Crystal, Space group, Theory, Result
C18H17IO3, "P21, monoclinic", r²SCAN+rVV10, b-axis electron effective mass 10 m_0; m_e* (12° from a*) 16 m_0; electron m* at 12° relative to the c axis 42 m_0
ytterbium bismuth oxide YbBiO4, "P2/c, monoclinic", DFT (r2SCAN), conduction-band effective mass at 3° from the a axis 0.24 m_0; electron mass 3° off the ab-plane normal 0.41 m_0; b-axis electron effective mass 0.48 m_0